First-principles data

We ran LDA (VWN) on Ag7In3 (P3m1) and found that its DOS near EF (about ±0.2 eV) is 0.349 states/eV per atom.
We ran DFT-PBEsol on ordered InTe₀.₅S₀.₅ (R3̄m) and found that its DOS near EF (about ±0.2 eV) is 0.499 states/eV per atom and its mean Fermi speed is 7.191 10⁵ m/s.
We ran DFT-PBEsol on Ni₃Pd₃GeSi₂ (Pm) (under uniaxial strain of -1.5% in the [100] direction) and found that its DOS near EF (about ±0.2 eV) is 0.249 states/eV per atom, its strain-induced change in total energy is 1.040 meV per atom and its uniaxial tensile stress (negative in compression) is -1.863 GPa.
We ran SCAN on ZnSn₂CaSe₄ (P4mm) and found that its DOS near EF (about ±0.2 eV) is 0.188 states/eV per atom.
We ran DFT-PBE on RuSi₂ (Fm3̄m) and found that its DOS near EF (about ±0.2 eV) is 0.745 states/eV per atom.
When BiSbSeTe₂ (Imm2) is calculated with DFT-r2SCAN, the DOS near EF (about ±0.2 eV) is 0.601 states/eV per atom.
When NiTiSi₂ (Pmn2₁) (-0.8% (001) biaxial strain) is calculated with DFT-PBEsol, the DOS near EF (about ±0.2 eV) is 0.364 states/eV per atom, the strain-induced change in total energy is 1.844 meV per atom and the mean biaxial stress (tension positive) is -2.759 GPa.
When NbRuCo (Imma) (+1% biaxial strain in the (100) plane) is calculated with DFT-PBEsol, the DOS near EF (about ±0.2 eV) is 1.377 states/eV per atom, the strain-induced change in total energy is 3.830 meV per atom and the mean biaxial stress (tension positive) is 4.339 GPa.
We ran WC on nickel monosilicide (Pmmn) (under uniaxial strain of +1.5% in the [010] direction) and found that its DOS near EF (about ±0.2 eV) is 0.272 states/eV per atom and its mean Fermi speed is 5.773 10⁵ m/s.
We ran DFT-r2SCAN on Ti₂HfN₃ (I4/mmm) and found that its DOS near EF (about ±0.2 eV) is 0.365 states/eV per atom.
We ran DFT-PBE on FeNi₃ (Pmmn) and found that its DOS near EF (about ±0.2 eV) is 0.891 states/eV per atom, its spin polarisation in the vicinity of the Fermi level is -62.78 % and its largest atomic spin magnetic moment is 2.816 Bohr magnetons. In experiments on FeNi3 (Pm-3m), the ordered moment is 3 μB (for Fe, ordered alloy, approximate value, neutron scattering).
When a 2D form of TaSeS is calculated with DFT-PBE, the DOS near EF (about ±0.2 eV) is 0.805 states/eV per atom and the average two-dimensional elastic modulus E2D is 95.27 N/m.